Simulation summary

* Li2Cu2IrO6 (space group C2/m): DFT-r2SCAN heat of formation -1.1 eV per atom
* KTP-type KGeO(PO4): DFT-r2SCAN calculated direct gap E_g^dir 4.42 eV
* MnPdF6 (space group R-3): r2SCAN+U crystal density 4.62 g/cm^3, energy relative to competing phases -2 meV per atom
* CuFe2O2F4 (space group P21/c): r2SCAN+rVV10 V/N 11 Å3/atom